indium on the hafnium site near the interface of a-HfO2 on a-InGa3Zn2O8, 0.6 Å deep in the a-HfO2 layer measured from interface 2, bonded to 6 O | hybrid DFT (HSE06) (remark: one site in one model; a metastable level; this method missed its lab check) | charge transition level above the a-InGa3Zn2O8 VBM for 0 → -1, at the fixed geometry of the initial charge state: 2.32 eV | energy gained by relaxing the defect in charge state -1 from the geometry of charge state 0: 1.36 eV | mass-weighted displacement ΔQ between charge states 0 and -1: 4.4 amu^½ Å
Ti_Ta in the TiN(001)/a-Ta2O5/TiN(001) stack with 5.2 excess O per nm², 2.6 Å from the outermost atomic plane of the electrode at interface 1, coordinated by 1 N and 6 O, 8.6×10¹³ cm⁻² | DFT (r2SCAN) (remark: one site in one model; only its sign was checked against measurements) | shift of the metal/oxide barrier for electrons (positive toward higher effective work function): 0.16 eV
the reaction TiF4* → TiF3* + F* on Si/Ti-terminated Ti5Si3(0001) | harmonic transition-state theory on RPBE//rev-vdW-DF2 (remark: the program warned about an electronic state; the saddle has no imaginary mode on a rigid slab) | 200 °C forward rate constant, log10(k/s⁻¹): 12.5 | 300 °C forward rate constant, log10(k/s⁻¹): 12.5 | 400 °C forward rate constant, log10(k/s⁻¹): 12.4 | log₁₀(k_−1/s⁻¹), reverse step, per site with θ = 1 for each reacting adsorbate, T = 300 °C: 2.7
Cu2Al3 (#164), self-supporting film (orientation (11-20), thickness 0.41 nm), 2-layer slab at 300 K, current in the [0001] direction | PBEsol on rescaled r2SCAN geometries (remark: not checked against measurements) | Sharvin conductance per unit width with EF shifted by -0.2 eV: 3.60 G₀/nm | Sharvin conductance per unit width with EF shifted by -0.1 eV: 3.68 G₀/nm | Sharvin conductance per unit width with EF shifted by +0.1 eV: 3.97 G₀/nm | Sharvin conductance per unit width with EF shifted by +0.2 eV: 3.75 G₀/nm
oxygen vacancy near the HfO2/Ge(001) interface, 0.4 Å inside the amorphous HfO2 layer from interface 1, the top (001) Ge face | TASK (remark: one site in one model; one charge is only metastable; the same calculation in HSE06 missed its lab check) | E(0/-2) − EV, with EV of Ge: 0.80 eV
bare C54-TiSi2(001), N atom (bonded to 2 C and Ta; N-C 1.43 to 1.45 Å, N-Ta 2.04 Å; one of 4 alike) of intact adsorbed Ta(NMe2)5, coverage 0.64 per nm² | r2SCAN ΔSCF on r2SCAN+rVV10 geometries (remark: not checked against measurements; the thin slab distorts; the surface is metastable, as it has a lower form; at best metastable, as a reacted form is lower) | initial-state part of the N 1s shift (relative to N bonded to 2 C and Ta in gaseous Ta(NMe2)5, a mean over 4 such atoms, after adding the adsorbate-free surface's work function): 0.98 eV
thermal ALD of tungsten on W(110) with WO2Cl2 as the precursor, followed by CH3CH2I and then H2, doses: 10 Pa for 2 s then 100 Pa for 10 s then 100 Pa for 10 s, with 5 s purges | a mean-field microkinetic model on optB88-vdW//rev-vdW-DF2 (worse than guessing on published processes) (remark: this model missed its lab check; saturation is unsure, as dense layers rebuild the surface; no growth of W, with solid W17O47 favoured; that may be false, as this functional puts deposition too far uphill) | net growth per cycle (GPC) of W at 200 °C: 0.00 atoms/nm²
AlCl2* + NiCl2* → AlCl3* + NiCl* step on the (100) surface of NiAl with Al termination | rev-vdW-DF2 (remark: this method missed its lab check; the saddle has no imaginary mode on a rigid slab; the saddle is only one stage's, and another may be higher; DFT didn't follow the whole path) | activation energy Ea (reference: reactants adsorbed separately): 0.28 eV
amorphous Ga-Zn oxide (Ga:Zn = 1:2), O atom (bonded to 4 Zn; 2.90 Å from the defect) at an O vacancy holding one H (charge +1; as H on metal; the missing O was bonded to 1 Ga and 3 Zn; nearest metals Ga at 1.8 Å, Zn at 2.3 Å, Zn at 2.4 Å, Zn at 2.5 Å and Zn at 3.6 Å) | DFT (r2SCAN) (remark: not checked against measurements; a learned potential made the glass; without the cell's charged background, about 0.2 eV higher per unit of positive charge; with the core hole its sign may differ) | initial-state contribution to the O 1s binding energy shift from the average over O atoms in the defect-free film: 0.01 eV | initial-state ΔBE(O 1s) vs. the same atom without the defect: 0.24 eV
freestanding anatase (I41/amd) TiO2 (101) slab with 4 cation layers, 2×1 cell, 1 × (3 O replaced by 2 N) on each face per 39 Å² cell | HSE06 on r2SCAN+rVV10 geometries (remark: not checked against measurements; these methods wrongly put other TiO2 phases below rutile) | energy with respect to rutile-structured (P42/mnm) bulk and isolated gas-phase NH3 and H2O at 0 K: 675.5 meV per cation | energy of the parent bulk crystal relative to bulk rutile (P42/mnm): -91.7 meV per cation
gaseous MoBr5, name: molybdenum pentabromide | G0W0@ωB97X-D3(BJ)//ωB97X-D3(BJ) (remark: not checked against measurements) | BE of occupied level 13 (levels counted from the highest, degeneracies grouped): 13.4 eV | BE of occupied level 14 (levels counted from the highest, degeneracies grouped): 13.8 eV | BE of occupied level 15 (levels counted from the highest, degeneracies grouped): 23.8 eV | BE of occupied level 16 (levels counted from the highest, degeneracies grouped): 24.4 eV | BE of occupied level 17 (levels counted from the highest, degeneracies grouped): 25.3 eV
adsorbate-free rutile-type SnO2(110), ordered monolayer of the phosphonic acid C6H2F5O3P (R-PO(OH)2 → RPO3H* + H*, R = pentafluorophenyl, H* on a surface anion), packing density 3.11 molecules/nm², 2 per supercell | BEEF-vdW on rev-vdW-DF2 geometries (remark: this kind of calculation missed its lab check; sensitive to the slab's thickness; such changes were mostly too negative; protons moved, so the layer isn't quite the equation's product) | WF shift vs. uncoated substrate (flat-band vacuum-level step): 0.02 eV
bare (110) surface of RuAl, ordered monolayer of the thiol C6HF5S (R-SH → RS* + ½ H2, R = pentafluorophenyl), packing density 3.19 molecules/nm², 2 per supercell | BEEF-vdW on rev-vdW-DF2 geometries (remark: not checked against measurements; r2SCAN+rVV10's magnetism here may be an artefact) | ΔE_rxn per molecule (vs uncoated surface + gas, negative if favourable): -1.86 eV | work function Φ of the uncoated substrate: 4.91 eV
amorphous In-Ga-Zn oxide (In:Ga:Zn = 1:3:6), Ga atom (neighbours O at 1.86, 1.89 and 1.91 Å; H at 2.09 Å; nearest metal Zn at 3.07 Å; 2.09 Å from the defect) with the most spin in its sphere at an O vacancy holding one H (charge 0; as H on metal; the missing O was bonded to 2 Ga and 2 Zn; nearest metals Ga at 1.8 Å, Ga at 2.1 Å, Zn at 2.5 Å, Zn at 2.9 Å and Zn at 2.9 Å) | HSE06 on r2SCAN geometries (remark: not checked against measurements; a learned potential made the glass; this method's Ga and In couplings were 30 to 70% too small in two measured radicals; the isotropic part lacks core polarization; this form is never the stable one in HSE06) | A_iso(⁶⁹Ga): 1448 MHz | ⁶⁹Ga hyperfine tensor principal component with the smallest absolute value: 1393 MHz | principal ⁶⁹Ga HFCC (middle in magnitude): 1395 MHz | largest-magnitude principal value of the ⁶⁹Ga hyperfine tensor: 1554 MHz
CoH(PF3)4 adsorbed on the (100) face of CoSi terminated by both cobalt and silicon and already bearing 14.1 silicon adatoms per square nanometer, supercell area of 1.56 nm² | r2SCAN+rVV10//rev-vdW-DF2 (remark: the same calculation in rev-vdW-DF2 missed its lab check on clean surfaces; the slab's lower magnetic state isn't used) | ΔE_ads (negative for stable adsorption): -0.69 eV | ΔE_ads relative to the clean surface (positive = weaker adsorption): 0.15 eV
the aqueous cleavage of the Sc-N bond of Sc(OH)2(H2O)-NHSc(OH)2(H2O) (a cluster model of ScN) by H2O2 (keeping its O-O bond), 3 further explicit waters, etchant at 1 mol/L, a path on which the metal first binds the new group | r2SCAN-D4/SMD//B3LYP-D4 (remark: this method missed its lab check; the metal has fewer neighbors than in many solids, so may react far more easily than its film; the metal may hold too few waters; ωB97M-V's barriers on metals are below measured ones; forms with a further bridge, which can be much lower, were left out) | activation free energy at 25 °C (largest rise from the reactants or any earlier minimum, on or off the pathway): 48.2 kJ mol⁻¹ | log10 of the Eyring rate constant per bond (s⁻¹) at 25 °C and 1 M etchant: 4.3
Al(CH3CH(CH2)CH3)3 adsorbed on Al/Sc-terminated Al3Sc(111) precovered with 2.0 Me-amd per nm², 2.03 nm² cell, Me-amd: N,N'-dimethylacetamidinate | RPBE//rev-vdW-DF2 (remark: the same calculation in rev-vdW-DF2 missed its lab check on clean surfaces) | ΔE_ads (negative for stable adsorption): 1.31 eV | ΔE_ads relative to the clean surface (positive = weaker adsorption): 0.94 eV
gaseous InF3(NHMe2), name: (dimethylamine)trifluoroindium | binary-encounter-Bethe (BEB) theory on G0W0 levels//ωB97X-D3(BJ) (remark: not checked against measurements) | position of the maximum in the electron ionisation cross-section: 98 eV
a-In–Ga–Zn–O with cation ratio In:Ga:Zn = 3:1:1, In atom (bonded to 6 O; 2.72 Å from the defect) at interstitial H (charge +1; as a hydroxyl; nearest metals In at 2.5 Å, Ga at 2.6 Å, In at 2.7 Å, In at 2.7 Å and In at 2.7 Å) | HSE06 on r2SCAN geometries (remark: such values missed their lab check, which had only other elements; a learned potential made the glass) | ¹¹⁵In quadrupole coupling C_Q (eQV_zz/h): 183 MHz
argutite (GeO2), vanadium substitutional on Ge, M_tot = 0 μ_B at q = +1, M_tot = 1 μ_B at q = 0 | HISS (remark: such values missed their lab check) | relaxation energy in charge state +1, from the equilibrium geometry of charge state 0: 0.96 eV | Huang–Rhys factor S for relaxation in charge state +1 from the geometry of charge state 0: 22 | effective vibrational energy ħΩ of the charge +1 state along the +1/0 configuration coordinate: 36 meV | relaxation energy in charge state 0, from the equilibrium geometry of charge state +1: 1.33 eV | Huang–Rhys factor S for relaxation in charge state 0 from the geometry of charge state +1: 29 | effective vibrational energy ħΩ of the charge 0 state along the +1/0 configuration coordinate: 39 meV
pristine copper (111) substrate, C atom (in C5H4; bonded to 2 C, and to 2 Cu of the surface) of the adsorbed product of the step C5H5* → C5H4* + H* (earlier: Cp is adsorbed alone), adsorption density 1.14 nm⁻² | RPBE ΔSCF on r2SCAN+rVV10 geometries (remark: not checked against measurements; the product may have lower forms) | core-level C 1s binding-energy shift (relative to C bonded to H and 2 C in gaseous CpH, C-C 1.35 to 1.46 Å, after adding the adsorbate-free surface's work function): -2.48 eV
wurtzite GaN, pair made of a Ga monovacancy and the F interstitial (V_Ga–F_i), M_tot = 1 μ_B at q = -1, M_tot = 0 μ_B at q = -2 | DD-r2SCAN | mass-weighted displacement ΔQ between charge states -1 and -2: 2.04 amu^½ Å | largest atomic displacement between the -1 and -2 charge states: 0.25 Å
sapphire (Al2O3), pair made of a La substitutional on Al and a La substitutional on Al (La_Al–La_Al), charge +1, spin 1/2, about C1 symmetry, nucleus: O with 2 Al at 1.88 to 1.94 Å and 2 La at 2.20 to 2.41 Å, 2.16 Å from the atom with the most spin | r2SCAN on HSE06 geometries | eQV_zz/h at the ¹⁷O nucleus: -5.43 MHz | spin-up minus spin-down electron count in the atom's Voronoi cell: 0.355 electrons
aqueous Si(SiH3)3-H + H2O reaction (Si-H cleavage, Si cluster model), associative reaction in pure water with 6 more waters included explicitly, alternative to the lowest route found | ωB97M-V/SMD//B3LYP-D4 (remark: this method missed its lab check) | Gibbs free energy barrier at 25 °C (largest rise from the reactants or any preceding minimum): 148.6 kJ mol⁻¹
HfZrO4 (#7), pair made of an Al substitutional on Zr and a Sc substitutional on Hf (Al_Zr–Sc_Hf), polar orthorhombic phase, Hf and Zr in alternate (001) planes, charge -1, spin 1/2, about C1 symmetry, nucleus: Sc with 7 O at 2.04 to 2.41 Å, part of the defect, 2.41 Å from the atom with the most spin | DD-PBE0 on HSE06 geometries (remark: this charge is never the stable one) | spin-up minus spin-down electron count in the atom's Voronoi cell: -0.005 electrons
gaseous WH4, name: tungsten tetrahydride | G0W0@ωB97X-D3(BJ)//ωB97X-D3(BJ) (remark: not checked against measurements) | BE of occupied level 1 (levels counted from the highest, degeneracies grouped): 8.9 eV | BE of occupied level 2 (levels counted from the highest, degeneracies grouped): 11.7 eV | BE of occupied level 3 (levels counted from the highest, degeneracies grouped): 12.0 eV | BE of occupied level 4 (levels counted from the highest, degeneracies grouped): 12.9 eV | BE of occupied level 5 (levels counted from the highest, degeneracies grouped): 13.3 eV
clean CoSi2(111) (Si-Co-Si trilayer at the surface) after uptake of 8.2 I/nm², 1.10 nm² supercell | r2SCAN+rVV10 (remark: from a provisional projection) | mean ICOHP in the starting surface of the silicon–cobalt back bonds that remain intact, surface Si subsequently bonded to 1 added I: -2.43 eV | bond-averaged ICOHP for intact back bonds from surface Si with 1 added I to neighboring Co, after modification: -2.37 eV
diamond(001) (2×1), H-covered apart from the site, reaction NH2* → NH* + H* (decomposition of an adsorbed fragment; the group's H moves to a surface C atom that is bonded to its site) at the two atoms of one dimer (C-NH2 and bare C), 1.01 nm² supercell | ωB97M-V//r2SCAN+rVV10 with a CCSD(T) cluster correction (remark: r2SCAN+rVV10 missed its lab check on barriers) | activation barrier relative to the start of the reaction pathway: 1.65 eV | reverse reaction barrier: 1.92 eV
monoclinic HfO2 (#14), pair made of an Y substitutional on Hf and an O monovacancy (Y_Hf–V_O), charge +1, on the O site with 3 Hf at 2.04 to 2.14 Å, atom: Hf with 6 O at 2.02 to 2.15 Å, 2.3 Å from the defect | DFT (r2SCAN) | ground-state Bader charge of Hf: 2.60 e | defect-induced change in the Bader charge on hafnium: -0.05 e
amorphous InGaO_x (In/Ga = 1/5), O atom (bonded to 2 Ga; 3.91 Å from the defect) at an O vacancy holding two H (charge +2; as one H on metal and a hydroxyl; the missing O was bonded to 3 Ga; nearest metals Ga at 1.8 Å, Ga at 2.1 Å, Ga at 2.1 Å, Ga at 3.1 Å and Ga at 3.6 Å) | LAK on r2SCAN geometries (remark: such values missed their lab check; a learned potential made the glass) | ¹⁷O quadrupole coupling constant (C_Q): 5.15 MHz
InSb:Si (F-43m, N_Si = 9.0×10²⁰ cm⁻³, 6.25% of In sites), ordered neutral dopants, r2SCAN+rVV10 lattice parameters of the pristine host, spin-orbit coupling neglected | TASK on r2SCAN geometries (remark: not checked against measurements) | M_rms·V_cell for dopant scattering of electrons (q = 0.96 Å⁻¹, states 0.72 eV from Ec): 67 eV Å³
cubic Y2O3, Cu substitutional on Y (Cu_Y), at the Y site with 6 O neighbors (average distance 2.28 Å), spin moment 1 μB in the -1 charge state and 0 μB in the -2 charge state | DFT (r2SCAN) (remark: it has rearranged away from the named sites; the host also self-traps holes; such values missed their lab check) | full width at half maximum of the emission band at 0 K for hole capture at charge -2: 0.46 eV